Computed values

gaseous Ga(OAc)3, name: tris(acetato)gallium; ωB97M-V without VV10//ωB97X-D3(BJ); dipole moment: 0.14 D
amorphous indium gallium zinc oxide with an atomic ratio of In:Ga:Zn = 2:1:1, O atom (bonded to 1 In, 1 Ga and 1 Zn at 1.78 to 2.13 Å), pristine, quenched model 7; LAK on r2SCAN geometries (remark: such values missed their lab check; a learned potential made the glass); ¹⁷O quadrupolar coupling constant C_Q: 3.49 MHz